DFT results

[harmonic transition-state theory on rev-vdW-DF2] reaction CHCCCHO* + O* → CHCCCO* + OH* on the Ir(100) surface (remark: this method missed its lab check on barriers): log10 of the forward reaction rate per site in s⁻¹ at unit coverages and 200 °C = 3.2, log10 of the forward reaction rate per site in s⁻¹ at unit coverages and 300 °C = 5.1, log10 of the forward reaction rate per site in s⁻¹ at unit coverages and 400 °C = 6.4, log10 of the reverse rate constant in s⁻¹ at 300 °C, per site at unit coverages = 2.4